DFT results

formula & symmetry & method & average DOS within approximately ±0.2 eV of the Fermi level [states/eV per atom] \\
\hline
Ta2Ru4NiIr & P4/mmm & DFT (PBEsol) & 0.989 \\